Computed values

1. triclinic CdGeIn10Se6Te12 [P1]: r2SCAN+rVV10 compression modulus 24 GPa
2. triclinic Bi7CaLa7O32Te [P1]: r2SCAN mean atomic volume 15 Å3/atom